[r²SCAN] TaNbPd12Zn2 (space group I4/mmm): volume = 14.9 A^3/atom
[r²SCAN] MoCr4 (space group I4/m): N(E) within ~0.2 eV of E_F = 0.646 states/eV per atom
[GGA-PBEsol] rhombohedral CoAg₃Al₃ (space group No. 160), neutral Ag vacancy (site 1 of 3), 28-atom host supercell, chemical potentials taken from the elemental phases (remark: doubtful: the cells may differ in a second way, such as a distortion that only some of them made, so their differences needn't come from the stated change): defect formation enthalpy ΔH_f = 0.83 eV
[DFT-LDA] tetragonal BaZn₂AsSb (space group No. 129): volume = 22.7 A^3/atom
[DD-RSH-CAM+SOC] orthorhombic LaAuOS (space group No. 67), neutral Ar interstitial defect, periodic cell with 32 atoms: calculated max. energy gap near E_F = 2.107 eV, calculated electronic gap between occupied and empty levels = 2.107 eV
[GGA-PBEsol] tetragonal NiCu₃ (space group No. 139): volume = 11.0 A^3/atom
[LAK] monoclinic K₂YSbSe₄ (space group No. 10), N incorporated on the Se sublattice (next to 1 Sb and 2 Y), 1 out of 16 (remark: doubtful: it includes the strain energy of another functional's geometry): substitution energy E_sub = 2.68 eV
[r²SCAN+D3(BJ)-ATM+SOC] monoclinic InGa₂P₃ (space group No. 5), (100) surface plane, thickness t = 11.8 Å: electron affinity = 3.89 eV